DFT results

BeCdSn2P4 [I-4] / DFT (r2SCAN) / volume: 22.5 Å3/atom
monoclinic MgSrBaB₂O₆ [Cm, no. 8] / r²SCAN+D3(BJ) / static dielectric constant κ: 10.8
Ge3Si3C2 [Cm] / DFT (r2SCAN) / lattice parameter a: 11.60 Å / b: 3.505 Å / c lattice constant: 6.182 Å / density ρ: 4.371 g/cm3 / mean NN distance: 2.043 Å / conventional-cell β: 99.37 deg
Sr5Se4Te [Immm], +2.4% uniaxial strain along [001] / DFT (r2SCAN) / largest Te–ligand distance in the first coordination shell: 3.319 Å / average Poisson strain: -0.601 %
trigonal Cd₂BeTe₃ [P3m1, no. 156], +1.2% biaxial strain in the (0001) plane / GW (G₀W₀@r²SCAN) / calculated direct band gap: 2.113 eV
rhombohedral AlGa₄BN₆ [R3, no. 146], at 6 GPa / DFT (r2SCAN) / volume: 9.9 Å3/atom
La2Cu2SbP [P-6m2], on the lattice of La2Pt2SbP / AM05 / electronic density of states near the Fermi level (within about 0.2 eV): 0.891 states/eV per atom
tetragonal ordered Sc₀.₅Al₀.₅N [P4/mmm, no. 123], -2.4% biaxial strain in the (001) plane / DD-r²SCANH / calculated band gap: 1.55 eV